{"formula": "Rb2Tl2Se3", "sg": "C2/m", "xc": "r²SCAN+rVV10", "electrons per atom (filled shells, Rb 4p)": 6.0, "band centre from the valence band top (filled shells, Rb 4p) [eV]": -11.21, "electrons per atom (filled shells, Tl 6s)": 1.6, "band centre from the valence band top (filled shells, Tl 6s) [eV]": -5.30, "electrons per atom (filled shells, Tl 6p)": 1.3, "electrons per atom (filled shells, Se 4p)": 4.7}
{"formula": "V3Pd", "sg": "Cmmm, No. 65", "xc": "r²SCAN", "interband ε2 (3 eV)": 23, "interband ε2 (5 eV)": 7.9}
{"formula": "RbLiThSe3", "sg": "Cmcm, No. 63", "xc": "r²SCAN+rVV10", "distance to the next valence band [eV]": 0.00}
{"formula": "Ca2Au3ZnSi4", "sg": "P-4m2", "xc": "r²SCAN", "mean interband ε2 from 800 to 2500 nm": 28}